First-principles data

Task: estimate the GGA-PBEsol result for In2AlGa2P4As [Cm] (-2.4% uniaxial strain along [100]).
Answer: electron effective mass 0.10 electron masses

Q: What does MS-PBEl give for CSe₂ [Pa3̄]?
A: The electron effective mass is 1.88 electron masses.

Q: What does GGA-PBEsol give for ordered ZnS₀.₅Te₀.₅ [I4̄2d]?
A: The electron effective mass is 0.12 electron masses.

Task: estimate the r²SCAN result for MgCu₂SiSSe₃ [Cm] (biaxial ε_∥ = +0.8%, (001) plane).
Answer: electron effective mass 0.19 electron masses

Task: estimate the AM05+U result for Cs₂Rb₂NiPdSe₄ [Pmm2].
Answer: electron effective mass 0.69 electron masses

Task: estimate the HSE06+D3 result for I₂Br [C2] (uniaxial strain ε = +1% along [100]) (remark: doubtful: it relaxed to a cell whose proportions differ from the given one's by over 8%).
Answer: electron effective mass 0.95 electron masses

Task: estimate the r²SCAN result for ordered Cd₀.₄Zn₀.₆Se₀.₆Te₀.₄ [R3m].
Answer: electron effective mass 0.10 electron masses

Task: estimate the r²SCAN result for VBO₃ [R3̄] (remark: not the ground state).
Answer: electron effective mass 4.20 electron masses

Q: What does HSE give for NaHSe [P21/m]?
A: The electron effective mass is 0.28 electron masses.

Q: What does LDA+U give for SrBi₂PbO₆ [R3] (remark: doubtful)?
A: The electron effective mass is 3.77 electron masses.

Q: What does HSE06+D3 give for GeBr₄ [I4̄2m] (external pressure of 6 GPa)?
A: The electron effective mass is 0.63 electron masses.

Q: What does r2SCAN+D3(BJ) give for C₆H₆IP [P2₁/m] (external pressure of 2 GPa)?
A: The electron effective mass is 1.03 electron masses.